Simulation summary

Crystal; Space group; Case; Theory; Remark; Result
first transition state in the aqueous cleavage of the Ga-O bond of Ga(OH)F(H2O)-OGa(OH)2(H2O) (a cluster model of Ga2O3) by H2O2 (keeping its O-O bond); -; "3 further explicit waters, etchant at 1 mol/L, a path on which the metal first binds the new group; at this point: Ga-O forms"; B3LYP-D4/C-PCM; -; "Ga-O distance (bond to the leaving group) 1.866 Å; magnitude of the imaginary frequency 48 cm-1; Ga-O distance (forming bond) 3.318 Å; angle between the forming bond and the bond to the leaving group 74 degrees"
zinc-blende SiGe; F-43m; P on Ge's site next to a vacancy of Si, an ordered alloy, charge -1, spin 1, about C3v symmetry, nucleus: Ge with 3 Si at 2.41 to 2.43 Å, with the most spin, mean of 3 alike; PBEsol on HSE06 geometries; the ground state is unsure; net spin on the atom (in its Voronoi cell) 0.231 electrons
one H substituting for O in amorphous InGaZnO4; -; charge +1, with H bonded to Ga at 1.60 Å, Zn at 2.18 Å, In at 2.29 Å, and 2.44 Å from the nearest O; r²SCAN; "a learned potential made the glass; this method's wavenumbers just missed their lab check"; "highest harmonic wavenumber of H 1757 cm-1; Bader charge of H -0.46 e"
tungsten disilicide (102); I4/mmm; outer planes as cut: W/Si/Si/W at depths of 0.0/0.4/0.8/1.2 Å, axes: 3.2 × 3.2 × 7.9 Å; r2SCAN+rVV10//rev-vdW-DF2; not checked against measurements; surface energy (at mid-range chemical potentials) 3.63 J/m²